Calculated properties

inverse spinel NiGa₂O₄ (Imma, No. 74), O-site F (next to 3 Ga and 1 Ni), site fraction 1/16 by WC (remark: not the ground state; doubtful: the moment doesn't fit the electron count, so bands are partly filled on this k-mesh) → net spin moment of the cell 7.292 μB, largest spin moment on one atom 1.495 μB